DFT results

Mn3Al2Ge in Cmmm | DFT (r2SCAN) | current spin polarization P (majority minus minority): 0.00 % | min. plasma freq. over all directions: 3.14 eV | max. eigenvalue of the ω<sub>p</sub> tensor: 4.15 eV | bulk resistivity times mean free path, ρ<sub>0λ</sub>: 16.0 10⁻¹⁶ Ω m² | ρλ figure of merit along the optimum axis: 12.4 10⁻¹⁶ Ω m² | ρλ along the worst axis: 23.1 10⁻¹⁶ Ω m²
Ni3Sn in P63/mmc | DFT (r2SCAN) | current spin polarization P (majority minus minority): 0.00 % | min. plasma freq. over all directions: 3.37 eV | max. eigenvalue of the ω<sub>p</sub> tensor: 5.25 eV | bulk resistivity times mean free path, ρ<sub>0λ</sub>: 12.8 10⁻¹⁶ Ω m² | ρλ figure of merit along the optimum axis: 7.6 10⁻¹⁶ Ω m² | ρλ along the worst axis: 19.4 10⁻¹⁶ Ω m²
LuCu5 in F-43m | DFT (r2SCAN) | current spin polarization P (majority minus minority): 0.00 % | min. plasma freq. over all directions: 4.10 eV | max. eigenvalue of the ω<sub>p</sub> tensor: 4.10 eV | bulk resistivity times mean free path, ρ<sub>0λ</sub>: 13.2 10⁻¹⁶ Ω m² | ρλ figure of merit along the optimum axis: 13.2 10⁻¹⁶ Ω m² | ρλ along the worst axis: 13.2 10⁻¹⁶ Ω m²
Tb2HfAl9 in P4/mmm | DFT (r2SCAN) | current spin polarization P (majority minus minority): 0.00 % | min. plasma freq. over all directions: 4.85 eV | max. eigenvalue of the ω<sub>p</sub> tensor: 5.21 eV | bulk resistivity times mean free path, ρ<sub>0λ</sub>: 19.0 10⁻¹⁶ Ω m² | ρλ figure of merit along the optimum axis: 17.5 10⁻¹⁶ Ω m² | ρλ along the worst axis: 22.8 10⁻¹⁶ Ω m²
LaLuIr4 in F-43m | DFT (r2SCAN) | current spin polarization P (majority minus minority): 0.00 % | min. plasma freq. over all directions: 2.20 eV | max. eigenvalue of the ω<sub>p</sub> tensor: 2.20 eV | bulk resistivity times mean free path, ρ<sub>0λ</sub>: 31.0 10⁻¹⁶ Ω m² | ρλ figure of merit along the optimum axis: 31.0 10⁻¹⁶ Ω m² | ρλ along the worst axis: 31.0 10⁻¹⁶ Ω m²
tetragonal FeGa<sub>2</sub>Al<sub>6</sub> in P4/nbm, tetragonal | DFT (r2SCAN) | current spin polarization P (majority minus minority): 0.00 % | min. plasma freq. over all directions: 2.31 eV | max. eigenvalue of the ω<sub>p</sub> tensor: 3.86 eV | bulk resistivity times mean free path, ρ<sub>0λ</sub>: 21.3 10⁻¹⁶ Ω m² | ρλ figure of merit along the optimum axis: 17.5 10⁻¹⁶ Ω m² | ρλ along the worst axis: 38.6 10⁻¹⁶ Ω m²
Cu6Al5 in Cmmm | DFT (r2SCAN) | current spin polarization P (majority minus minority): 0.00 % | min. plasma freq. over all directions: 5.89 eV | max. eigenvalue of the ω<sub>p</sub> tensor: 6.88 eV | bulk resistivity times mean free path, ρ<sub>0λ</sub>: 13.5 10⁻¹⁶ Ω m² | ρλ figure of merit along the optimum axis: 10.9 10⁻¹⁶ Ω m² | ρλ along the worst axis: 15.3 10⁻¹⁶ Ω m²
Cu3Au-type MnNi<sub>3</sub> | DFT (r2SCAN) | current spin polarization P (majority minus minority): 56 % | min. plasma freq. over all directions: 5.90 eV | max. eigenvalue of the ω<sub>p</sub> tensor: 5.90 eV | bulk resistivity times mean free path, ρ<sub>0λ</sub>: 9.5 10⁻¹⁶ Ω m² | ρλ figure of merit along the optimum axis: 9.5 10⁻¹⁶ Ω m² | ρλ along the worst axis: 9.5 10⁻¹⁶ Ω m²
orthorhombic WIr<sub>2</sub> in Cmcm, orthorhombic | DFT (r2SCAN) | current spin polarization P (majority minus minority): 0.00 % | min. plasma freq. over all directions: 2.69 eV | max. eigenvalue of the ω<sub>p</sub> tensor: 6.08 eV | bulk resistivity times mean free path, ρ<sub>0λ</sub>: 12.7 10⁻¹⁶ Ω m² | ρλ figure of merit along the optimum axis: 7.1 10⁻¹⁶ Ω m² | ρλ along the worst axis: 30.9 10⁻¹⁶ Ω m²
tetragonal MnAl<sub>3</sub> in I4/mmm, tetragonal | DFT (r2SCAN) | current spin polarization P (majority minus minority): 0.00 % | min. plasma freq. over all directions: 3.36 eV | max. eigenvalue of the ω<sub>p</sub> tensor: 4.28 eV | bulk resistivity times mean free path, ρ<sub>0λ</sub>: 15.6 10⁻¹⁶ Ω m² | ρλ figure of merit along the optimum axis: 13.9 10⁻¹⁶ Ω m² | ρλ along the worst axis: 21.0 10⁻¹⁶ Ω m²
tetragonal UNiIr<sub>2</sub> in P4/mmm, tetragonal | DFT (r2SCAN) | current spin polarization P (majority minus minority): -17 % | min. plasma freq. over all directions: 2.79 eV | max. eigenvalue of the ω<sub>p</sub> tensor: 3.38 eV | bulk resistivity times mean free path, ρ<sub>0λ</sub>: 14.6 10⁻¹⁶ Ω m² | ρλ figure of merit along the optimum axis: 13.6 10⁻¹⁶ Ω m² | ρλ along the worst axis: 17.1 10⁻¹⁶ Ω m²
Er2PdAl3 in P63/mmc | DFT (r2SCAN) | current spin polarization P (majority minus minority): 0.00 % | min. plasma freq. over all directions: 3.33 eV | max. eigenvalue of the ω<sub>p</sub> tensor: 4.03 eV | bulk resistivity times mean free path, ρ<sub>0λ</sub>: 15.8 10⁻¹⁶ Ω m² | ρλ figure of merit along the optimum axis: 12.5 10⁻¹⁶ Ω m² | ρλ along the worst axis: 18.1 10⁻¹⁶ Ω m²
monoclinic PdAl<sub>3</sub> in P2<sub>1</sub>/m, monoclinic | DFT (r2SCAN) | current spin polarization P (majority minus minority): 0.00 % | min. plasma freq. over all directions: 4.24 eV | max. eigenvalue of the ω<sub>p</sub> tensor: 6.77 eV | bulk resistivity times mean free path, ρ<sub>0λ</sub>: 14.8 10⁻¹⁶ Ω m² | ρλ figure of merit along the optimum axis: 9.8 10⁻¹⁶ Ω m² | ρλ along the worst axis: 20.0 10⁻¹⁶ Ω m²
tetragonal LaIr<sub>2</sub>Ge<sub>2</sub> in P4/nmm, tetragonal | DFT (r2SCAN) | current spin polarization P (majority minus minority): 0.00 % | min. plasma freq. over all directions: 2.04 eV | max. eigenvalue of the ω<sub>p</sub> tensor: 4.48 eV | bulk resistivity times mean free path, ρ<sub>0λ</sub>: 16.1 10⁻¹⁶ Ω m² | ρλ figure of merit along the optimum axis: 12.2 10⁻¹⁶ Ω m² | ρλ along the worst axis: 44.6 10⁻¹⁶ Ω m²
hexagonal Ta<sub>2</sub>Ni<sub>3</sub>Ge in P6<sub>3</sub>/mmc, hexagonal | DFT (r2SCAN) | current spin polarization P (majority minus minority): 19 % | min. plasma freq. over all directions: 2.80 eV | max. eigenvalue of the ω<sub>p</sub> tensor: 3.89 eV | bulk resistivity times mean free path, ρ<sub>0λ</sub>: 16.4 10⁻¹⁶ Ω m² | ρλ figure of merit along the optimum axis: 12.1 10⁻¹⁶ Ω m² | ρλ along the worst axis: 20.0 10⁻¹⁶ Ω m²
Mn2Co3Al in Cmmm | DFT (r2SCAN) | current spin polarization P (majority minus minority): 87 % | min. plasma freq. over all directions: 2.37 eV | max. eigenvalue of the ω<sub>p</sub> tensor: 3.80 eV | bulk resistivity times mean free path, ρ<sub>0λ</sub>: 18.2 10⁻¹⁶ Ω m² | ρλ figure of merit along the optimum axis: 14.0 10⁻¹⁶ Ω m² | ρλ along the worst axis: 33.3 10⁻¹⁶ Ω m²